Calculated properties

an extra Mo atom in hydrogenated amorphous silicon carbide (SiC:H) with 42% H, charge 0, mean over cells / DD-PBE0 on r²SCAN geometries (remark: not checked against measurements; the glass is a bond-switching model; a saddle is unconfirmed; a lower path may be missing) / activation barrier for moving 10 Å from the ground-state site 4.00 eV
loss of one H atom from adsorbed CHOH to the Rh(111) surface, leaving COH* and H* / harmonic transition-state theory on RPBE//rev-vdW-DF2 / base-10 logarithm of the forward reaction rate constant in s⁻¹ at 200 °C 12.6 / base-10 logarithm of the forward reaction rate constant in s⁻¹ at 300 °C 12.6 / base-10 logarithm of the forward reaction rate constant in s⁻¹ at 400 °C 12.7 / base-10 logarithm of the per-site reverse rate constant in s⁻¹ at 300 °C and unit coverages 4.4
the gas-phase reaction HBr → Br + H / a collision-limit estimate on ωB97M-V//PBE0-D3(BJ) with Lindemann falloff (remark: not checked against measurements) / lg(k_upper / s⁻¹) at 300 °C, 100 Pa of N₂ -25.1
loss of one O atom from adsorbed CCO to the Mo(321) surface, leaving C2* and O* / RPBE//rev-vdW-DF2 (remark: not checked against measurements) / ΔE_r (each adsorbed species calculated separately) -1.56 eV
clean (110) facet of W, MoCl5 adsorbed on a full inhibitor layer of acetic acid (bound by AcOH → C2H3O2* + ½ H2; 7.4 per nm²), 1.48 nm² slab cell, gas phase at 10 Pa / transition-state theory on rev-vdW-DF2//r²SCAN+rVV10 (remark: not checked against measurements; each molecule is taken to wait as the bound ion; the adsorbed precursor is ionized, so this holds only at about one per cell; with estimated vibrations) / log10 θ_mol,eq (fractional, non-reactive) at 400 °C -2.9
hydrogenated amorphous silicon carbonitride (SiCN:H) with 39% H (modelled as Si36N22C28H54), one NH3 molecule, at one cell's lowest site, centred 2 Å from the nearest atom of the undisturbed glass, closest contact N to H 1.90 Å / r²SCAN+rVV10 (remark: not checked against measurements; the glass is a bond-switching model) / dissolution energy (referenced to the free gas, negative if favorable) -0.61 eV / ZPE correction to the solution energy 0.08 eV
amorphous Ta2O5, reaction Ta-O + NH3 → Ta-NH2 + H-O of one molecule with one Ta-O bond, at one 1.92 Å bond picked for a low product, with the attacked Ta bonded to 5 O, and the leaving O to 2 Ta at an angle of 153° to the bond / r²SCAN+rVV10 (remark: this method missed its lab check on reaction energies; a learned potential made the glass; other bonds change too; the search is unsure in glasses with a metal; the attacked bond doesn't fully break) / energy of reaction from the separated gas molecule and glass, negative when energetically favored -0.66 eV
gas-phase reaction AlH3(NMe3) → AlH3 + NMe3 / ωB97M(2)//PBE0-D3(BJ) (remark: this method missed its lab check) / BDE_298 137.0 kJ/mol
F loss from LaF₂⁺ to give LaF⁺ in the gas phase / ωB97M-V//ωB97X-D3(BJ) (remark: not checked against measurements) / ΔE_diss(0 K) 6.54 eV
dissociation of adsorbed cyclo[CH(SiH)CHCHCHCH] into adsorbed Cp and SiH on the Si-terminated TiSi(210) surface (lattice parameters b < c < a) / harmonic transition-state theory on optB88-vdW//rev-vdW-DF2 (remark: the same calculation in rev-vdW-DF2 missed its lab check on barriers) / base-10 logarithm of the forward reaction rate constant in s⁻¹ at 200 °C 7.2 / base-10 logarithm of the forward reaction rate constant in s⁻¹ at 300 °C 8.3 / base-10 logarithm of the forward reaction rate constant in s⁻¹ at 400 °C 9.1 / base-10 logarithm of the per-site reverse rate constant in s⁻¹ at 300 °C and unit coverages 5.5
clean (001) surface of germanium with 2×1 periodicity, reaction NH3(g) → NH2* + H* (dissociative adsorption) at the two atoms of one dimer (bare Ge and bare Ge), 2.56 nm² supercell / transition-state theory on HSE06-D3(BJ)//r²SCAN+rVV10 (remark: r2SCAN+rVV10 missed its lab check on barriers) / log10 of the gas-surface reaction rate in s⁻¹ per free site at a reactant gas pressure of 1 Torr and 300 °C 0.2 / log10 of the gas-surface reaction rate in s⁻¹ per free site at a reactant gas pressure of 1 Torr and 400 °C 0.5 / log10 of the gas-surface reaction rate in s⁻¹ per free site at a reactant gas pressure of 1 Torr and 500 °C 0.7 / log10 k_ads→TS (k in s⁻¹) at 300 °C 0.9 / log10 k_ads→TS (k in s⁻¹) at 400 °C 2.5 / log10 k_ads→TS (k in s⁻¹) at 500 °C 3.8
gaseous IrCp(SMe2)⁺, doublet, cation of: (cyclopentadienyl)(dimethyl sulfide)iridium / ωB97X-D3(BJ) / Hirshfeld partial charge on iridium 0.21 e / Hirshfeld charge on the Cp ligand 0.36 e / Hirshfeld charge on the dimethyl sulfide ligand 0.43 e / Hirshfeld spin population ρ_spin(Ir) 0.69 / cyclopentadienyl ligand spin population from Hirshfeld analysis 0.24 / Hirshfeld spin population on the dimethyl sulfide ligand 0.08
m-hafnium dioxide, point defect Auᵢ, total magnetic moment 0 μB for q = +3 and 1 μB for q = +2 / HSE06 hybrid DFT (remark: one charge is never the lowest (negative U); the host also self-traps holes; such values missed their lab check) / free-to-bound emission linewidth at 0 K (hole capture in charge state +2) 0.57 eV
reaction 2 Ru(tmm)(CO)3(g) + 7 SiH2Cl2(g) → Ru2Si3(s) + 4 SiCl2(g) + 4 C2H2(g) + 6 CO(g) + 6 H2(g) + 6 HCl(g), tmm: trimethylenemethane / r²SCAN+rVV10//rev-vdW-DF2 (remark: this method missed its lab check, putting depositions too far uphill) / electronic energy of reaction 23.29 eV / reaction free energy at 200 °C with each gas at 1 bar 10.46 eV / reaction free energy at 300 °C with each gas at 1 bar 8.10 eV / reaction free energy at 400 °C with each gas at 1 bar 5.74 eV
amorphous Si₄₀C₄₄H₆₀ (SiC:H, [H] = 42 at.%), one Kr atom / transition-state theory on r²SCAN on r²SCAN+rVV10 geometries (remark: not checked against measurements; the glass is a bond-switching model; uncertain by an order of magnitude or more; a real film may be far more permeable) / log10 P (P in mol m⁻¹ s⁻¹ Pa⁻¹, dilute gas, 25 °C, median of 5 cells) -66.7 / log10 P (P in mol m⁻¹ s⁻¹ Pa⁻¹, dilute gas, 200 °C, median of 5 cells) -47.4 / log10 P (P in mol m⁻¹ s⁻¹ Pa⁻¹, dilute gas, 400 °C, median of 5 cells) -37.5
e + AlH(OH₂) → H + Al(OH₂)+ + 2e (dissociative ionization, gas phase) / B2GP-PLYP-D3(BJ)//ωB97X-D3(BJ) (remark: not checked against measurements; a structure keeps a stray imaginary mode) / thermochemical threshold at 0 K 8.01 eV
gas-phase reaction Y(nPr)3 → YH(nPr)2 + propene / PBE0-D3(BJ) (remark: not checked against measurements; the saddle lies below the separated products) / ΔH^‡(298 K), single step 66.8 kJ/mol / Δ‡S (one step, 298 K, 1 bar) 6 J/(mol K)
the first transition state in the aqueous oxidation of the Ge-Ge bond of Ge(GeH3)F2-GeH3 (a cluster model of germanium) by H2O2, 3 further explicit waters, etchant at 1 mol/L, multistep oxidation; at this point: Ge-O forms and 2 H transfers / B3LYP-D4/C-PCM / distance between the central Ge and the leaving Ge 2.442 Å / absolute value of the imaginary frequency 462 1/cm / germanium–oxygen separation along the forming bond 2.012 Å / ∠(forming bond, bond to LG) 99 °
the transition state in the aqueous oxidation of the Ge-H bond of GeH(GeH3)2-H (a cluster model of germanium) by peracetic acid with HF, 3 further explicit waters, etchant at 1 mol/L, its parts already together, one-step oxidation; at this point: Ge-O forms, H-O forms, Ge-H breaks and O-O breaks / ωB97M-V/SMD//B3LYP-D4 (remark: probably too high, as this functional overestimates saddles with a long O-O bond) / Ge-H Wiberg bond order (bond to the leaving group) 0.69 / partial charge on the central Ge from IAO population analysis 0.19 e / leaving H atom charge (IAO) 0.01 e / Wiberg bond index (WBI) for the incipient Ge–O bond 0.11
monoclinic Au₂Ni₄Si₇ (space group #12), crystal structure from r²SCAN, cell edges b, c, a in order of increasing length / r2SCAN meta-GGA / mean Fermi velocity v_F 8.41 ×10⁵ m/s
amorphous InGaZnO₄ (a-InGaZnO₄), O atom (bonded to 3 In; 3.11 Å from the defect) (the higher in shift of 2 such) at an O vacancy holding one H (charge -1; as H on metal; the missing O was bonded to 1 In, 1 Ga and 1 Zn; nearest metals In at 1.5 Å, Ga at 1.6 Å, Ga at 2.6 Å, Ga at 3.5 Å and Ga at 3.6 Å) / r2SCAN meta-GGA (remark: not checked against measurements; a learned potential made the glass; the structure isn't a minimum in HSE06; metals trap two of the electrons, and in HSE06 such forms are almost never as stable as charge +1; without the cell's charged background, about 0.2 eV higher per unit of positive charge; with the core hole its sign may differ) / O 1s BE shift (initial state only) vs. mean O BE of the defect-free film -0.50 eV / O 1s binding energy shift without final-state effects, relative to the same atom in the absence of the defect -0.08 eV
gaseous GeCl2(CO), name: carbonyldichlorogermanium / ωB97M-V//ωB97X-D3(BJ) / contribution of chlorine 3p atomic orbitals to the molecular orbital that loses an electron on vertical ionization 52 % / contribution of germanium 4s atomic orbitals to the molecular orbital that loses an electron on vertical ionization 26 % / contribution of germanium 4p atomic orbitals to the molecular orbital that loses an electron on vertical ionization 19 % / RMS radius of the orbital vacated by vertical ionization 2.0 Å
an isolated pair of neutral N and Rb atoms, lowest electronic state found, spin-unrestricted / scalar-relativistic r²SCAN / net number of unpaired electrons at 0.6 Å 0.00 / net number of unpaired electrons at 0.7 Å 0.00 / net number of unpaired electrons at 0.8 Å 0.00 / net number of unpaired electrons at 0.9 Å 0.00 / net number of unpaired electrons at 1 Å 0.00 / net number of unpaired electrons at 1.1 Å 0.00
H interstitial in amorphous In-Ga-O (In:Ga = 1:5), charge +1, H bonded to an O whose Ga neighbours lie at 1.89 and 2.03 Å, next O at 2.07 Å from the H / r2SCAN meta-GGA (remark: a learned potential made the glass; this method's wavenumbers just missed their lab check) / harmonic ν(O-H) 3563 1/cm / d_O-H 0.974 Å / net charge on H by Bader partitioning 0.59 e